DFT results

Na_C in carbon in Fd-3m (charge 0, spin 3/2, about Td symmetry, nucleus: C with 4 C at 1.52 to 1.54 Å, 3.67 Å from the atom with the most spin, mean of 12 alike) was studied in hybrid DFT (HSE06), where its principal ¹³C hyperfine value (smallest in size) equals 1.76 MHz, its principal ¹³C hyperfine value (middle in size) equals 1.89 MHz, its principal ¹³C hyperfine value (largest in size) equals 3.33 MHz and its core-polarization part of the isotropic ¹³C hyperfine coupling equals -0.36 MHz.